| crystal | space group | case | method | remark | binding energy of one added O atom [eV] | volume that one added O atom takes up [Å³] | change of the cell's net moment with one O atom added [μB] |
|---|---|---|---|---|---|---|---|
| cubic Nb3Sn | - | O interstitial | r2SCAN | - | 3.04 | 10.1 | -7.42 |
| trigonal DyAl2Ge2 | P-3m1, no. 164 | O interstitial | r2SCAN | 4f moments left out | 3.37 | 12.4 | 0.00 |
| orthorhombic Nb6Mo5Pt | Immm, no. 71 | O interstitial | r2SCAN | - | 2.12 | 7.8 | 0.00 |
| La2CuAu2 | C2/m | interstitial O | r2SCAN | - | 5.11 | 2.6 | 0.00 |